First-principles data

1. SiO₂ with an underlying Si₃N₄ layer, added Sb atom (bonded to 3 N at 2.06 to 2.18 Å; 6.6 Å into the amorphous Si3N4 from the interface) at a Si dangling bond (backed by three N) with Sb in place of the Si (charge 0; 6.6 Å into the amorphous Si3N4 from the interface) in a stack: PBEsol ΔSCF on HSE06 geometries (remark: atoms' shifts narrowly missed their lab check; one small model of the interface) ΔEB(Sb 3d) relative to SbH₃(g) (solid from E_VBM of a-Si₃N₄, gas from E_vac) -6.74 eV